DFT results

near-interface Ga dangling bond backed by three N, SiO₂ on the polar faces of GaN, 0.7 Å into the GaN from interface 1, the Ga face, (0001), of GaN against SiO2, total charge 0, reaction: among the atoms of Ga-H + H2O, a step that breaks Ga-H and O-H and forms Ga-O, Ga-H and H-H | r2SCAN+rVV10 (remark: one path at one site in one model; a more direct path may be much lower; not checked against measurements) | E_a,fwd 0.97 eV | reverse reaction barrier 0.05 eV
a Si dangling bond (backed by two Si and one O) near the interface of HfO2/SiO2 on Si(001) (model 2), 0.5 Å into the Si from interface 1, the upper (001) face of Si against SiO2, total charge 0, reaction: Si• + HF → Si-F + H | r2SCAN (remark: one path at one site in one model; the released atom ends up bonded, not free; the reactants have a lower arrangement; not checked against measurements) | E_a,fwd 0.91 eV | energy of the final state relative to the initial state -2.12 eV